First-principles data

Q: What does MACE-MPA-0 (machine-learned potential) give for Mg4Ag3Au [Im-3m] (-0.75% biaxial strain in the (001) plane)?
A: The elastic strain energy is 0.302 meV/atom and the half-trace of the in-plane stress tensor (compression negative) is -0.349 GPa.